Computed values

When an O_i center in matlockite-type NdOCl is calculated with r2SCAN with HSE06 band edges, the photoluminescence linewidth at 300 K for recombination of a valence-band hole with the defect in charge state -1 is 0.78 eV.
We ran r2SCAN with HSE06 band edges on a N_O center in ScBa2O3F [I4mm, #107] (site 2a at 0 0 0.48) and found that its full width at half maximum of the emission band at 300 K for electron capture at charge 0 is 0.57 eV.
When a Ta_Zn center in Ta2ZnO6 [P42/mnm, #136] is calculated with r2SCAN with HSE06 band edges, the photoluminescence linewidth at 300 K for recombination of a valence-band hole with the defect in charge state +2 is 0.69 eV.
When Cl on O's site in Bi2MgO4 [C2/m] (site 4i at 0.38 0 0.55) is calculated with r2SCAN with HSE06 band edges, the photoluminescence linewidth at 300 K for recombination of a valence-band hole with the defect in charge state 0 is 0.62 eV.
When a Va_Se center in Hf2N2Se [P63/mmc, #194] is calculated with r2SCAN with HSE06 band edges (remark: further charges may be stable), the photoluminescence linewidth at 300 K for recombination of a valence-band hole with the defect in charge state +1 is 0.37 eV.
We ran r2SCAN with HSE06 band edges on O vacancy in As2O5 [P212121] (site 4a at 0.1 0.32 0.54) and found that its photoluminescence linewidth at 300 K for recombination of a valence-band hole with the defect in charge state +1 is 0.80 eV.
We ran r2SCAN with HSE06 band edges on a Cl_O center in Pr5Si2O17Se3F [P-1, #2] (site 2i at 0.36 0.67 0.09) and found that its photoluminescence linewidth at 300 K for recombination of a valence-band hole with the defect in charge state -1 is 0.61 eV.
When F on O's site in Li4Ca(BO3)2 [Pnnm] (site 4g at 0.25 0.86 0) is calculated with r2SCAN with HSE06 band edges (remark: further charges may be stable), the photoluminescence linewidth at 300 K for recombination of a valence-band hole with the defect in charge state -1 is 1.13 eV.
We ran r2SCAN with HSE06 band edges on a Va_Ti center in TiSr6O8 [Fm-3m, #225] and found that its full width at half maximum of the emission band at 300 K for electron capture at charge -3 is 0.52 eV.
When a N_O center in TaLi5O5 [C2/m, #12] (site 2d at 0 0.5 0.5) is calculated with r2SCAN with HSE06 band edges, the full width at half maximum of the emission band at 300 K for electron capture at charge 0 is 0.76 eV.
When a Va_P center in Ba2P2S6 [P21/c, #14] is calculated with r2SCAN+rVV10 with HSE06 band edges, the full width at half maximum of the emission band at 300 K for electron capture at charge 0 is 0.52 eV.
When a Va_Se center in 2H-WSe2 [P63/mmc, #194] is calculated with DD-RSH-CAM, the photoluminescence linewidth at 300 K for recombination of a valence-band hole with the defect in charge state -1 is 0.19 eV.